DFT results

| Crystal | System | Functional | Remark | Initial-state Ga 1s core-level binding energy shift relative to the Ga average in the defect-free film [eV] | Initial-state contribution to the Ga 1s binding energy shift, referenced to the same atom with no defect present [eV] |
|---|---|---|---|---|---|
| amorphous Ga-Zn oxide (Ga:Zn = 5:1) | Ga atom (bonded to 4 O and 1 H; to 4 O without the defect; 2.08 Å from the defect) at an O vacancy holding one H (charge -1; as H on metal; the missing O was bonded to 2 Ga and 2 Zn; nearest metals Zn at 1.6 Å, Ga at 1.8 Å, Ga at 2.1 Å, Zn at 2.2 Å and Ga at 3.2 Å) | r2SCAN | not checked against measurements; a learned potential made the glass; metals trap two of the electrons; without the cell's charged background, about 0.2 eV higher per unit of positive charge; with the core hole its sign may differ | 0.36 | 0.05 |
| amorphous InGaO_x (In/Ga = 1/5) | Ga atom (neighbours O at 1.76, 1.83 and 1.92 Å; H at 1.67 Å; nearest metal Ga at 3.07 Å; 1.67 Å from the defect) at an O vacancy holding one H (charge +1; as H on metal; the missing O was bonded to 1 In and 2 Ga; nearest metals Ga at 1.6 Å, Ga at 2.0 Å, In at 2.5 Å, Ga at 3.3 Å and Ga at 3.6 Å) | r2SCAN | not checked against measurements; a learned potential made the glass; without the cell's charged background, about 0.2 eV higher per unit of positive charge; with the core hole its sign may differ | 0.09 | 0.54 |